First-principles data

We ran r²SCAN on a Zn atom (bonded to 4 O at 1.94 to 2.03 Å) (the 2nd highest in coupling of 3 such) in indium zinc oxide (amorphous, 1 In per 5 Zn) (quenched structure 6, no defects) (remark: such values missed their lab check; a learned potential made the glass) and found that its ⁶⁷Zn quadrupolar coupling constant C_Q is 13.9 MHz and its electric field gradient asymmetry parameter is 0.45. We ran LAK on r2SCAN geometries on a Zn atom (with a share of the trapped electrons; neighbours O at 1.97, 2.19 and 2.20 Å; nearest metal Zn at 2.45 Å; 2.84 Å from the defect) at interstitial H (charge -1; as a hydroxyl; nearest metals Zn at 2.5 Å, Zn at 2.6 Å, Zn at 2.7 Å, Zn at 2.7 Å and Zn at 2.8 Å) in indium zinc oxide (amorphous, 1 In per 3 Zn) (remark: such values missed their lab check; a learned potential made the glass; it may ionize in a larger cell; metals trap two of the electrons, and in HSE06 such forms are almost never as stable as charge +1; includes a lasting rearrangement of the glass) and found that its ⁶⁷Zn quadrupolar coupling constant C_Q is -31.2 MHz and its electric field gradient asymmetry parameter is 0.40. When a Zn atom (bonded to 4 O; 3.76 Å from the defect) at an O vacancy (charge +2; the missing O was bonded to 1 Ga and 3 Zn; nearest metals Zn at 2.1 Å, Zn at 2.3 Å, Ga at 2.9 Å, Zn at 2.9 Å and Zn at 3.4 Å) in a-InGaZnO (In:Ga:Zn = 1:1:2) is calculated with r²SCAN (remark: such values missed their lab check; a learned potential made the glass), the ⁶⁷Zn quadrupolar coupling constant C_Q is -18.8 MHz and the electric field gradient asymmetry parameter is 0.64. When a Zn atom (bonded to 4 O; 3.00 Å from the defect) at an O vacancy with one H 2.1 Å away (charge -1; as H on metal; the missing O was bonded to 1 Ga and 2 Zn; the metals nearest to the vacant site are Ga at 1.4 Å, Zn at 1.7 Å, Zn at 1.7 Å, Zn at 2.9 Å and Ga at 3.2 Å) in gallium zinc oxide (amorphous, 1 Ga per 5 Zn) is calculated with LAK on r2SCAN geometries (remark: such values missed their lab check; a learned potential made the glass; metals trap two of the electrons, and in HSE06 such forms are almost never as stable as charge +1; the sign means little, as η is near 1), the ⁶⁷Zn quadrupolar coupling constant C_Q is 20.3 MHz. We ran LAK on r2SCAN geometries on a Zn atom (bonded to 4 O; 2.79 Å from the defect) at interstitial H (charge -1; as a hydroxyl; nearest metals Ga at 2.4 Å, Ga at 2.4 Å, Ga at 2.7 Å, Zn at 2.8 Å and Ga at 3.1 Å) in gallium zinc oxide (amorphous, 2 Ga per 1 Zn) (remark: such values missed their lab check; a learned potential made the glass; metals trap two of the electrons; includes a lasting rearrangement of the glass) and found that its ⁶⁷Zn quadrupolar coupling constant C_Q is 31.2 MHz. When a Zn atom (bonded to 4 O; 3.36 Å from the defect) at an O vacancy holding one H (charge +1; as H on metal; the missing O was bonded to 1 Ga and 2 Zn; nearest metals Ga at 1.8 Å, Zn at 1.9 Å, Zn at 2.6 Å, Zn at 3.4 Å and Ga at 3.4 Å) in gallium zinc oxide (amorphous, 1 Ga per 2 Zn) is calculated with r²SCAN (remark: such values missed their lab check; a learned potential made the glass), the ⁶⁷Zn quadrupolar coupling constant C_Q is 25.7 MHz and the electric field gradient asymmetry parameter is 0.36. When a Zn atom (bonded to 4 O; 2.85 Å from the defect) at an O vacancy holding one H (charge +1; as H on metal; the missing O was bonded to 2 In and 2 Zn; nearest metals Zn at 1.9 Å, In at 2.0 Å, Zn at 2.3 Å, In at 2.4 Å and Zn at 3.3 Å) in amorphous In-Zn oxide (In:Zn = 1:2) is calculated with LAK on r2SCAN geometries (remark: such values missed their lab check; a learned potential made the glass), the ⁶⁷Zn quadrupolar coupling constant C_Q is 29.9 MHz. When a Zn atom (bonded to 4 O at 1.92 to 2.07 Å) (the lower in coupling of 2 such) in amorphous Ga-Zn oxide (Ga:Zn = 1:1) (defect-free, quenched sample 6) is calculated with HSE06 on r2SCAN geometries (remark: such values missed their lab check; a learned potential made the glass), the ⁶⁷Zn quadrupolar coupling constant C_Q is -21.8 MHz. When a Zn atom (bonded to 4 O; 2.75 Å from the defect) (the higher in coupling of 2 such) at interstitial H (charge +1; as a hydroxyl; nearest metals In at 2.5 Å, Zn at 2.6 Å, In at 2.6 Å, Zn at 2.7 Å and Zn at 2.8 Å) in a-InGaZnO (In:Ga:Zn = 2:1:3) is calculated with LAK on r2SCAN geometries (remark: such values missed their lab check; a learned potential made the glass), the ⁶⁷Zn quadrupolar coupling constant C_Q is 19.2 MHz. We ran r²SCAN on a Zn atom (bonded to 4 O at 1.85 to 1.99 Å) in indium zinc oxide (amorphous, 1 In per 1 Zn) (quenched structure 5, no defects) (remark: such values missed their lab check; a learned potential made the glass) and found that its ⁶⁷Zn quadrupolar coupling constant C_Q is -22.9 MHz and its electric field gradient asymmetry parameter is 0.77. We ran LAK on r2SCAN geometries on a Zn atom (neighbours O at 1.93, 2.00 and 2.05 Å; H at 1.66 Å; nearest metal Zn at 2.92 Å; 1.66 Å from the defect) at an O vacancy holding two H (charge 0; as two H on metals; the missing O was bonded to 4 Zn; nearest metals Zn at 1.8 Å, Zn at 2.1 Å, Zn at 2.4 Å, Zn at 2.8 Å and Ga at 3.4 Å) in a-InGaZnO (In:Ga:Zn = 1:3:6) (remark: such values missed their lab check; a learned potential made the glass) and found that its ⁶⁷Zn quadrupolar coupling constant C_Q is -13.6 MHz and its electric field gradient asymmetry parameter is 0.42. We ran LAK on r2SCAN geometries on a Zn atom (bonded to 4 O; 2.38 Å from the defect) at interstitial H (charge -1; as a hydroxyl; nearest metals Zn at 2.4 Å, Zn at 2.4 Å, In at 2.6 Å, In at 2.7 Å and Ga at 3.1 Å) in a-InGaZnO (In:Ga:Zn = 5:1:6) (remark: such values missed their lab check; a learned potential made the glass; it may ionize in a larger cell; metals trap two of the electrons, and in HSE06 such forms are almost never as stable as charge +1) and found that its ⁶⁷Zn quadrupolar coupling constant C_Q is 19.4 MHz. When a Zn atom (bonded to 4 O at 1.96 to 2.00 Å) (the higher in coupling of 2 such) in a-InGaZnO (In:Ga:Zn = 1:4:1) (quenched structure 3, no defects) is calculated with r²SCAN (remark: such values missed their lab check; a learned potential made the glass), the ⁶⁷Zn quadrupolar coupling constant C_Q is 18.7 MHz and the electric field gradient asymmetry parameter is 0.60.